Simulation summary

With r2SCAN, we obtain for an O atom (bonded to 3 In and 1 Zn; 3.51 Å from the defect) at an O vacancy (charge 0; the missing O was bonded to 2 In and 1 Zn; nearest metals In at 1.8 Å, In at 1.8 Å, Zn at 2.9 Å, Zn at 3.4 Å and Ga at 3.6 Å) in a-InGaZnO₄ (remark: not checked against measurements; a learned potential made the glass; with the core hole its sign may differ) an initial-state ΔBE(O 1s) vs. the O mean in the defect-free film of -0.21 eV and a defect-induced initial-state shift in the O 1s binding energy of the same atom of 0.01 eV.